Simulation summary

* one adsorbed Pt atom on an Cu(100) substrate: transition-state theory on r2SCAN+rVV10 (remark: this method missed its lab check on barriers; the prefactor is assumed, and may be tenfold off) exchange rate per path with a surface atom at 25 °C 0.064 s⁻¹, exchange rate per path with a surface atom at 100 °C 34 s⁻¹, exchange rate per path with a surface atom at 250 °C 45000 s⁻¹, exchange rate per path with a surface atom at 400 °C 2.4e+06 s⁻¹
* single ruthenium adatom on W(110) whose surface layer is a quarter Si: transition-state theory on RPBE with r2SCAN+rVV10's prefactor (remark: not checked against measurements; the added element's arrangement is assumed; the prefactor is assumed, and may be tenfold off) exchange rate per path with a surface atom at 25 °C 9600 s⁻¹, exchange rate per path with a surface atom at 100 °C 490000 s⁻¹, exchange rate per path with a surface atom at 250 °C 4.4e+07 s⁻¹, exchange rate per path with a surface atom at 400 °C 5.3e+08 s⁻¹